Calculated properties

When CrPSe2S2 (C2/m, No. 12) is calculated with hybrid DFT (HSE06), the calculated monolayer band gap is 1.70 eV.

When C8H8CuN6O4 (P2_1/c, No. 14) is calculated with hybrid DFT (HSE06), the calculated monolayer band gap is 2.49 eV.

We ran hybrid DFT (HSE06) on AlTe (P6_3/mmc, No. 194) and found that its calculated monolayer band gap is 2.45 eV.

When MnCd2I6 (P-31m, No. 162) is calculated with hybrid DFT (HSE06), the calculated monolayer band gap is 3.30 eV.

When SrMgSbBr (R-3m) is calculated with hybrid DFT (HSE06), the calculated monolayer band gap is 2.13 eV.

When MnSe2 (P-3m1) is calculated with r2SCAN+rVV10, the calculated monolayer band gap is 0.00 eV and the calculated monolayer band gap in one spin channel is 0.52 eV.

We ran hybrid DFT (HSE06) on CrUSe4 (P2/m) and found that its calculated monolayer band gap is 1.57 eV.

We ran hybrid DFT (HSE06) on MgCo2Mn4O12 (C2) and found that its calculated monolayer band gap is 3.57 eV.

When Ni2AsS2 (P6_3/mmc, No. 194) is calculated with r2SCAN+rVV10, the calculated monolayer band gap is 0.00 eV.

We ran hybrid DFT (HSE06) on MoTaS4 (Pm, No. 6) and found that its calculated monolayer band gap is 0.69 eV.

When Sn2Sb2Te4S (P-3m1, No. 164) is calculated with hybrid DFT (HSE06), the calculated monolayer band gap is 0.71 eV.

When Sn2BaO3 (Pca2_1, No. 29) is calculated with hybrid DFT (HSE06), the calculated monolayer band gap is 2.84 eV.